Simulation summary

Sn$_2$AlPt$_9$ in P4/mmm, No. 123, Zn$_{\mathrm{Pt}}$ (site 3 of 4), 1 out of 36
functional: DFT (r2SCAN)
substitution energy: -0.08 eV

InSnAgSe$_3$(110) in Cmcm, No. 63, thickness t = 11.3 Å
functional: HISS
electron affinity: 4.77 eV